formula  case  functional  remark  result
monoclinic zirconium(IV) oxide  interstitial H atom next to an Al atom occupying a Zr lattice site (H_i–Al_Zr), charge -2, C1 symmetry, local vibrational mode: the 2nd highest of 3  r2SCAN  -  proportion of the vibrational mode's kinetic energy localised on the hydrogen of the defect 0.97; mode kinetic energy fraction on O at 1.88 Å from the defect's Al 0.02
cubic gallium monophosphide  Al atom occupying a Ga lattice site (AlGa), uncharged defects, concentration 1×10^20 cm^-3  r2SCAN + T-matrix and Boltzmann transport  this method missed its lab check  mean phonon-defect scattering rate τ⁻¹ at 0.5 THz from the mass perturbation V_M alone 0.0034 ns⁻¹; mean phonon-defect scattering rate τ⁻¹ at 1 THz from the mass perturbation V_M alone 0.057 ns⁻¹; mean phonon-defect scattering rate τ⁻¹ at 1.5 THz from the mass perturbation V_M alone 0.32 ns⁻¹; mean phonon-defect scattering rate τ⁻¹ at 2 THz from the mass perturbation V_M alone 1.2 ns⁻¹; mean phonon-defect scattering rate τ⁻¹ at 3 THz from the mass perturbation V_M alone 12 ns⁻¹
single gas-phase pair of neutral He and Cr atoms  interaction energy as a fraction of the bare internuclear repulsion, lowest state identified  scalar-relativistic r2SCAN  not checked against measurements  V(r)/[Z₁Z₂e²/(4πε₀r)] at a separation of 0.6 Å 0.0659; V(r)/[Z₁Z₂e²/(4πε₀r)] at a separation of 0.7 Å 0.0485; V(r)/[Z₁Z₂e²/(4πε₀r)] at a separation of 0.8 Å 0.0355; V(r)/[Z₁Z₂e²/(4πε₀r)] at a separation of 0.9 Å 0.0257; V(r)/[Z₁Z₂e²/(4πε₀r)] at a separation of 1 Å 0.0185; V(r)/[Z₁Z₂e²/(4πε₀r)] at a separation of 1.1 Å 0.0133
TiN(111) surface with a full O monolayer at bulk-continuation N sites, one in three O present as O-H  reaction O-H* + MoOCl4 → O-MoCl4(OH)*, 0.93 nm² supercell, gas pressure 10 Pa  transition-state theory on optB88-vdW//r2SCAN+rVV10  r2SCAN+rVV10 missed its lab check on sticking probabilities; includes a rearrangement of the surface; the product can fall back, so it assumes a further step that takes 1 s  log10 of the net rate per site in s⁻¹ at 150 °C, ignoring competing reactions -4.9; log10 of the net rate per site in s⁻¹ at 250 °C, ignoring competing reactions -3.8; log10 of the net rate per site in s⁻¹ at 350 °C, ignoring competing reactions -3.2; log10 of the net rate per site in s⁻¹ at 450 °C, ignoring competing reactions -4.1